Simulation summary

Crystal	Symmetry	Case	Theory	Result	experiment
Pb₇STe₆	C2/m	+1% biaxial strain in the (001) plane	BEEF-vdW	calculated smallest direct gap 0.780 eV	-
Ba₄YAsO₈	Cmmm	-	DD-r²SCANH	calculated smallest direct gap 5.754 eV	-
C₂H₄Se₂	Pna2₁	-	HSE06+D3(BJ)	calculated smallest direct gap 2.611 eV; hole mass (harmonic mean over directions) 2.087 m_e	-
Cs₂Ba₂STe₂	C2/m	on the lattice of Cs2Pb2STe2	HSE06	calculated smallest direct gap 3.080 eV; hole mass (harmonic mean over directions) 1.793 m_e	-
ordered Mg₀.₈₇₅Zn₀.₁₂₅O	R3̄m	-	r2SCAN	calculated smallest direct gap 4.333 eV	-
magnesium vanadium oxide (MgV₂O₆)	P3̄1m	-	vdW-DF3-opt1	calculated smallest direct gap 1.750 eV	-
ordered PbS₀.₂₅Se₀.₅Te₀.₂₅	P4̄m2	-	ωB97X	calculated smallest direct gap 4.564 eV	-
sodium titanium fluoride (Na₂TiF₆)	P3̄1m	-	PBEsol	calculated smallest direct gap 4.995 eV	-
C₁₈H₂₂Al₂O₄Se₂	P1̄	-	HSE06+D3	calculated smallest direct gap 4.922 eV	-
bismuth telluride (Bi₂Te₃)	R3̄c	-	r2SCAN	calculated smallest direct gap 0.866 eV	Bi2Te3 (R-3m): smallest direct gap = 0.18 eV
KMg4PAs2	P4/mmm	at 3 GPa	r2SCAN	calculated smallest direct gap 1.412 eV	-
lanthanum palladium oxide (La₄PdO₇)	C2/m	+1% uniaxial strain along [001]	HSE06	calculated smallest direct gap 2.600 eV; energy relative to the unstrained cell 0.483 meV/atom; uniaxial stress, positive in tension 1.173 GPa	-